SrPt2ZnIn [I-4m2, tetragonal] was studied in PET-OMAD-S (machine-learned potential), where its lowest optical phonon at the zone centre (negative if imaginary) equals 73.03 cm⁻¹. Sn2Si3C4Ge [R3m, rhombohedral] (P = 1.5 GPa) was studied in PET-OMAD-S (machine-learned potential), where its lowest optical phonon at the zone centre (negative if imaginary) equals 64.71 cm⁻¹. Within r2SCAN, rhombohedral perovskite lanthanum gallium oxide is found to have a lowest optical phonon at the zone centre (negative if imaginary) of 36.03 cm⁻¹, a mean electronic relative permittivity of 4.647, a long-wavelength refractive index (mean over directions) of 2.156 and a birefringence (extraordinary less ordinary index) of -0.052. Within r2SCAN, Ti2RhPtGe2 [P-6m2, hexagonal] is found to have a lowest optical phonon at the zone centre (negative if imaginary) of 65.74 cm⁻¹. Within r2SCAN+D3(BJ), Be4Se3S [Amm2] is found to have a lowest optical phonon at the zone centre (negative if imaginary) of 42.12 cm⁻¹, a mean electronic relative permittivity of 5.238 and a long-wavelength refractive index (mean over directions) of 2.289. Ta3Al2 [P4/mbm, tetragonal] was studied in PBEsol, where its lowest optical phonon at the zone centre (negative if imaginary) equals 81.04 cm⁻¹, its resistivity from phonons at 300 K (in the basal plane) equals 28.30 μΩ cm, its resistivity from phonons at 300 K (along c) equals 9.785 μΩ cm, its electron-phonon coupling constant λ equals 0.190 and its electrons' mean free path at 300 K equals 11.75 nm. Ga2AlAs3 [I-4m2] was studied in r2SCAN, where its lowest optical phonon at the zone centre (negative if imaginary) equals 74.08 cm⁻¹, its mean lattice thermal conductivity at 300 K equals 36.47 W/(m K), its lattice thermal conductivity across the c axis at 300 K equals 39.61 W/(m K) and its mean lattice thermal conductivity at 300 K with a single isotope of each element equals 37.13 W/(m K). BaLa2SnO6 [R3, rhombohedral] ([0001] axis strained uniaxially by +3%) was studied in r2SCAN, where its lowest optical phonon at the zone centre (negative if imaginary) equals 72.89 cm⁻¹, its mean electronic relative permittivity equals 3.983, its long-wavelength refractive index (mean over directions) equals 1.996 and its birefringence (extraordinary less ordinary index) equals -0.059.